[PBE0] Ti2La3N3O4 (#119), biaxial ε∥ = -4.5%, (001) plane: theoretical band gap Eg = 3.06 eV